First-principles data

| compound | symmetry | system | method | remark | incompressibility [GPa] |
|---|---|---|---|---|---|
| UAg2Si2 | I4/mmm, no. 139 | - | GGA-PBEsol | - | 124 |
| TiW2 | P6_3/mmc, no. 194 | - | r²SCAN | - | 226 |
| KSbTe2 | R3m, no. 160 | - | PET-OMat-S (machine-learned potential) | - | 25 |
| Hf3Ir5 | Pbam, no. 55 | - | GGA-PBEsol | - | 256 |
| Co3Mn2Ru2Ni | P-4m2 | - | PET-OMat-S (machine-learned potential) | - | 122 |
| Pd2AuTl | P4_2/mmc, no. 131 | - | PET-MAD-S 1.6 (machine-learned potential) | doubtful: it relaxed to a cell whose proportions differ from the given one's by over 8% | 120 |
| KTaN2 | Fd-3m, no. 227 | - | GGA-PBEsol | - | 105 |
| SrSc2FeO6 | R-3, no. 148 | - | CHGNet 0.3.0 (machine-learned potential) | - | 96 |
| CuSn2Sb3 | Cm, no. 8 | - | MACE-MPA-0 (machine-learned potential) | - | 43 |
| YNiSi | I4_1md, no. 109 | - | SevenNet-0 (machine-learned potential) | - | 100 |
| Ba6NiAu | P-31c, no. 163 | - | r²SCAN | - | 13 |
| Lu2Pt2In | P4/mbm, no. 127 | - | GGA-PBEsol | - | 118 |
| Rb4KNaLi2Te4 | I-42m, no. 121 | lattice fixed to that of Rb4NaAgLi2Te4 | GGA-PBEsol | - | 26 |
| BaBiSbO6 | P312 | on the lattice of BaBiAsO6 | r²SCAN | - | 122 |
| In3GaAl2As6 | C222, no. 21 | - | SevenNet-l3i5 (machine-learned potential) | - | 56 |
| SrScS2 | R-3m, no. 166 | lattice fixed to that of CaScS2 | GGA-PBEsol | - | 111 |